[DFT (r2SCAN)] AgAl intermetallic (R3̄m, rhombohedral), (101̄1) surface plane, film 7.7 angstroms in thickness (remark: doubtful: it includes the strain energy of another functional's geometry): surface energy = 0.92 J/m2
[vdW-DF-cx] HfSiC2 (R3m), (11-20) surface, 9.9 Å film (remark: doubtful: it includes the strain energy of another functional's geometry): surface energy = 1.67 J/m2